Simulation summary

* SnSi2CGe2 (Imm2), (010) surface, 5.8 Å film: DFT-LDA work function Φ 4.94 eV